Calculated properties

decomposition of CH2CHCH2* into CH2CHCH* and H* over Ni/Si-terminated NiSi(010) (lattice constants ordered b < a < c) | optB88-vdW//rev-vdW-DF2 (remark: the same calculation in rev-vdW-DF2 missed its lab check) | intrinsic activation energy of the surface step, from the adsorbed reactant 0.76 eV
gaseous TeH(NEtMe), name: (ethylmethylamido)hydridotellurium | binary-encounter-Bethe (BEB) theory on G0W0 levels//ωB97X-D3(BJ) (remark: not checked against measurements) | total electron ionization cross section at 10 eV 0.768 Å² | total electron ionization cross section at 12 eV 1.81 Å² | total electron ionization cross section at 15 eV 3.91 Å² | total electron ionization cross section at 20 eV 7.85 Å² | total electron ionization cross section at 30 eV 13.2 Å² | total electron ionization cross section at 50 eV 17.0 Å²
HfSiO4 (I4_1/amd), pair made of aluminum substituting for silicon and titanium substituting for hafnium, charge +2, spin 3/2, about C1 symmetry, nucleus: O with 1 Al at 1.81 Å and 2 Hf at 2.20 to 2.37 Å, with the most spin | PBEsol on HSE06 geometries | isotropic hyperfine interaction with the oxygen-17 nucleus -6.19 MHz | uniaxial hyperfine constant b of the oxygen-17 nucleus (A∥ = a + 2b) -24.7 MHz | ¹⁷O quadrupolar coupling constant C_Q -7.32 MHz | N↑ − N↓ in the atom's Voronoi cell 0.517 electrons
CHNH(ads) → HCN(ads) + H(ads) on Al-terminated D023-ZrAl3(110) | rev-vdW-DF2 (remark: this method missed its lab check) | intrinsic activation energy of the surface step, from the adsorbed reactant 1.24 eV
H solute at the Σ9(114)[1-10] STGB in fcc Cu, solute coverage of one atom per 1.08 nm² | RPBE (remark: only its sign in r2SCAN was checked against measurements) | free-surface minus interface segregation energy per solute atom (Rice-Wang, negative = embrittling), with the most stable site on either fracture surface -0.56 eV
hydroxylated (0001) surface of hexagonal La2O3 with 10.0 OH groups per nm², surface O atom (bonded to 2 La, and to Si of the adsorbate; 0.1 Å above the adsorbate-free surface's top heavy atom) beside reacted SiHCl3 (split into Cl2HSi (on O) and Cl (on La)), adsorbate coverage of 0.83 per nm² | r2SCAN ΔSCF on r2SCAN+rVV10 geometries (remark: its lab check passed, but had no case like this; one of several forms of this termination; the surface is metastable, as it has a lower form; the substrate's O line converged slowly; other products may be lower; a little less sure, as it converged slowly) | O 1s core-level shift with respect to the substrate line 2.43 eV | final-state contribution to the O 1s core-level shift relative to the substrate peak 1.06 eV
HfO2 (Pca2_1), pair made of yttrium substituting for hafnium and an oxygen vacancy defect, charge 0, spin 1/2, on the O site with 3 Hf at a mean 2.10 Å, about C1 symmetry, nucleus: O with 3 Hf at 2.07 to 2.16 Å and 1 Y at 3.01 Å, 4.76 Å from the atom with the most spin | r2SCAN on HSE06 geometries (remark: the electron may be partly the host's own) | N↑ − N↓ in the atom's Voronoi cell 0.041 electrons
Al–ligand bond cleavage in Al(CH3CH(CH2)CH3)2* yielding Al(CH3CH(CH2)CH3)* and CH3CH(CH2)CH3* on the Al/Ru-terminated RuAl(110) slab | harmonic transition-state theory on RPBE//rev-vdW-DF2 | log10(k_f/s⁻¹) at 200 °C 10.7 | log10(k_f/s⁻¹) at 300 °C 11.0 | log10(k_f/s⁻¹) at 400 °C 11.2 | 300 °C reverse rate constant per site at unit coverages, log10(k/s⁻¹) 7.1
O vacancy with added N near the interface of amorphous SiO2 on β-Ga2O3(-201), at a depth of 1.0 Å inside the β-Ga2O3, measured from interface 1 | DFT-HSE06 (remark: one site in one model) | net spin moment, q = +4 1 Bohr magnetons | d_min of the N atom (bond to O, q = +4) 1.125 Å | partial charge of the nitrogen atom from intrinsic atomic orbitals, charge state +4 0.15 e | Hirshfeld spin on the main spin-bearing atom, N, q = +4 0.47 Bohr magnetons
amorphous Al2O3 on amorphous In3GaZn2O8, O atom (bonded to 1 Ga at 1.84 Å and 2 In at 2.15 to 2.18 Å; 5.1 Å from the defect's centre; 1.3 Å into the amorphous In3GaZn2O8 from the interface) at an O vacancy (charge 0; 1.1 Å into the amorphous In3GaZn2O8 from the interface) in a stack | r2SCAN ΔSCF on HSE06 geometries (remark: atoms' shifts narrowly missed their lab check; one small model of the interface; includes a wider rearrangement of the stack; atoms move off their sites) | O 1s core-level shift with respect to the mean binding energy in the interior of a-In3GaZn2O8 without the defect -0.30 eV
a shorted capacitor of polar (Pca21) Hf0.5Zr0.5O2 (001) between O-ended RuO2(100) electrodes, 8 cation planes thick, ordered alloy, rutile RuO2 strained to fit the film, abrupt single-domain model, polarization counted from cubic fluorite, with 1/2 O added and 1/2 H added for each outermost cation at its top interface, polarized toward the top interface | LDA on r2SCAN+rVV10 geometries (remark: the same calculation in HSE06 missed its lab check; sensitive to spin) | electron injection barrier at the electrode from which the polarization points away 3.18 eV | electron Schottky barrier height with polarization pointing toward the interface 3.30 eV | hole Schottky barrier height with polarization pointing away from the interface 0.86 eV | E_F − E_V at the interface that the polarisation points towards 0.74 eV
arsenic dangling bond backed by two gallium atoms in the vicinity of the interface of Al2O3 with arsenic-terminated GaAs(001), 0.7 Å into the GaAs from interface 1, the upper As-terminated (001) face of GaAs against Al2O3, total charge -1, reaction: As-H + H in a bond of the channel → bare As + H2 | HISS (remark: one path at one site in one model; the bonds that change differ from those named; the H2 is bound to the site; an end point may not be fully relaxed; not checked against measurements) | energy of the initial state relative to the neutral dangling bond alone, H2 in the gas and an electron at the conduction edge of GaAs -1.92 eV